Computed values

DFT-LDA predicts that RuCoAg2Al6 (P3m1) (-3.6% biaxial strain in the (10-10) plane, other dimensions held) has an average DOS within approximately ±0.2 eV of the Fermi level of 0.333 states/eV per atom.

HSE gives Zr4Ti2TaBi (No. 38) an average DOS within approximately ±0.2 eV of the Fermi level of 0.705 states/eV per atom.

r2SCAN+rVV10 predicts that NiSe2 (P-3m1) has an average DOS within approximately ±0.2 eV of the Fermi level of 0.440 states/eV per atom and an average electron speed at the Fermi level of 4.935 10⁵ m/s.

r²SCAN predicts that Ce4CuIn3 (P4/mmm) has an average DOS within approximately ±0.2 eV of the Fermi level of 2.457 states/eV per atom.

GGA-PBEsol predicts that Ti2ZrSe2Te4 (No. 156) (+1.6% (0001) biaxial strain, out-of-plane dimension fixed) has an average DOS within approximately ±0.2 eV of the Fermi level of 0.717 states/eV per atom.

r²SCAN predicts that VMn2Si (P4/mmm) (remark: doubtful) has an average DOS within approximately ±0.2 eV of the Fermi level of 0.566 states/eV per atom, an average electron speed at the Fermi level of 3.568 10⁵ m/s, a spin polarization P close to the Fermi level of -11.38 % and a largest single-site spin moment (m_max) of 2.498 μB.

vdW-DF2 predicts that Cu7Sn3 (No. 12) (-1.5% axial strain in the [001] direction) has an average DOS within approximately ±0.2 eV of the Fermi level of 0.311 states/eV per atom.

r²SCAN predicts that Ir8Ge (No. 139) has an average DOS within approximately ±0.2 eV of the Fermi level of 1.163 states/eV per atom.

r²SCAN predicts that CoNiCu3 (No. 44) (10 GPa) has an average DOS within approximately ±0.2 eV of the Fermi level of 0.512 states/eV per atom, a spin polarization P close to the Fermi level of -37.17 % and a largest single-site spin moment (m_max) of 1.954 μB.

GGA-PBEsol gives Ta2W3C2N3 (No. 38) (-4.5% isotropic strain within the (010) plane) (remark: doubtful: the k-mesh, or the interpolation on it, may be too coarse) an average DOS within approximately ±0.2 eV of the Fermi level of 0.184 states/eV per atom.

r²SCAN gives KSbSe2 (No. 127) an average DOS within approximately ±0.2 eV of the Fermi level of 0.677 states/eV per atom.

r²SCAN gives NbAlF5 (Immm) (on the lattice of VAlF5) (remark: doubtful: a missing or small moment may come from starting with too little spin, or none) an average DOS within approximately ±0.2 eV of the Fermi level of 1.364 states/eV per atom.